- single carbon atom on the (100) face of silver: transition-state theory on RPBE (remark: the same calculation in r2SCAN+rVV10 missed its lab check on barriers; the saddle lies beneath the surface; the prefactor is assumed, and may be tenfold off) per-path rate constant for hopping in the lowest-barrier direction at 25 °C 24 s⁻¹, per-path rate constant for hopping in the lowest-barrier direction at 100 °C 5900 s⁻¹, per-path rate constant for hopping in the lowest-barrier direction at 250 °C 3.4e+06 s⁻¹, per-path rate constant for hopping in the lowest-barrier direction at 400 °C 1.2e+08 s⁻¹
- LiIr3 in Imm2: r2SCAN (remark: not checked against measurements) G/A (ballistic) across (001) 0.833 ×10¹⁵ S/m², G/A (ballistic) across (100) 1.17 ×10¹⁵ S/m², G/A (ballistic) across (010) 0.709 ×10¹⁵ S/m², G/A (ballistic) across (110) 1.16 ×10¹⁵ S/m², G/A (ballistic) across (101) 1.10 ×10¹⁵ S/m², G/A (ballistic) across (011) 0.839 ×10¹⁵ S/m²